At the r²SCAN level, a (100) slab of orthorhombic TaRh₂ (space group #62) shows an E_surf of 2.6 J m-2.